Simulation summary

Si(100)(2×1) with two Cl atoms per dimer (one on each Si), etch step (*Si)2(*SiCl)SiCl + HF(g) → (*Si)2(*SiCl)SiF + HCl(g) (HF replacing Cl), 1.18 nm² supercell; transition-state theory on RPBE//r²SCAN+rVV10 (remark: r2SCAN+rVV10 missed its lab check on barriers); decadic logarithm of the barrier-crossing frequency per vacant site in s⁻¹ from the gas at 1 Torr and 25 °C: -17.1; decadic logarithm of the barrier-crossing frequency per vacant site in s⁻¹ from the gas at 1 Torr and 250 °C: -8.5; decadic logarithm of the barrier-crossing frequency per vacant site in s⁻¹ from the gas at 1 Torr and 600 °C: -3.8